First-principles data

r²SCAN gives In4P2AsSb (space group P3m1, trigonal) a ΔE_f of -0.3 eV/atom.
GGA-PBEsol predicts that LaIn2BiTe2S2 (space group P2/m, monoclinic) has a ΔE_f of -0.7 eV/atom.
WC gives the Co-Pd-In compound CoPd2In2 (space group P3m1, trigonal) (remark: doubtful: it includes the strain energy of another functional's geometry) a ΔE_f of -0.1 eV/atom.
PET-MAD-S 1.6+D3(BJ) (machine-learned potential) predicts that YAsS2 (space group Cm, monoclinic) has a ΔE_f of -1.5 eV/atom.
r²SCAN gives SnSi9 (space group R3m) a ΔE_f of 0.1 eV/atom.
LDA gives InGaTe5 (space group Cmc21) (remark: doubtful: it includes the strain energy of another functional's geometry) a ΔE_f of -0.2 eV/atom.
AM05 gives K4Ca4Bi3As (potassium calcium bismuth arsenide) (space group I4mm, tetragonal) (remark: doubtful: it includes the strain energy of another functional's geometry) a ΔE_f of -0.8 eV/atom.
GGA-PBEsol predicts that MgCdAg2Sc2Te6 (space group P1, triclinic) has a ΔE_f of -0.6 eV/atom.
GGA-PBEsol predicts that MgY2GeO6 (space group R-3, rhombohedral) has a ΔE_f of -2.9 eV/atom.
r²SCAN predicts that MgCdZnMoO6 (space group R3, rhombohedral) has a ΔE_f of -2.0 eV/atom.
PET-MAD-S 1.6 (machine-learned potential) predicts that the Ba-Ag-Cu compound Ba2AgCu2 (space group R-3m, rhombohedral) has a ΔE_f of 0.0 eV/atom.
r²SCAN predicts that Mg4STe3 (space group Cm, monoclinic) has a ΔE_f of -1.2 eV/atom.
optPBE-vdW gives Ti6Ga2C (space group P4/mmm) a ΔE_f of -0.5 eV/atom.
GGA-PBEsol gives the Y-Hf-Cu-Al compound YHfCu4Al2 (space group P-6m2, hexagonal) a ΔE_f of -0.4 eV/atom.
optB88-vdW predicts that In4NSbPAs (space group Cm, monoclinic) (remark: doubtful: it includes the strain energy of another functional's geometry) has a ΔE_f of 0.0 eV/atom.
vdW-DF3-opt1 gives the Mg-Sc-Os compound Mg3Sc2Os (space group P4/mmm, tetragonal) a ΔE_f of -0.2 eV/atom.
GGA-PBEsol gives ScZr2Si (scandium zirconium silicide) (space group I-4m2, tetragonal) a ΔE_f of -0.4 eV/atom.
GGA-PBEsol gives Mg3Zn3S4Te2 (space group P3m1, trigonal) a ΔE_f of -0.8 eV/atom.
HSE06 gives Cu2HgPbSSe3 (space group Cm, monoclinic) a ΔE_f of -0.3 eV/atom.
LDA gives LaRhNiP2 (lanthanum rhodium nickel phosphide) (space group I-4m2, tetragonal) a ΔE_f of -1.1 eV/atom.
r²SCAN predicts that the Ta-Nb-Mn-Fe compound Ta4Nb4MnFe (space group Cmmm, orthorhombic) has a ΔE_f of 0.0 eV/atom.
optB86b-vdW gives Ba3Al3Ge2SbO14 (space group P321, trigonal) (remark: doubtful: it includes the strain energy of another functional's geometry) a ΔE_f of -2.7 eV/atom.
MS-B86bl predicts that MgCdSi2P4 (space group I-4, tetragonal) has a ΔE_f of -0.3 eV/atom.
WC predicts that CaGeN (space group P4/nmm) (remark: doubtful: it includes the strain energy of another functional's geometry) has a ΔE_f of -0.8 eV/atom.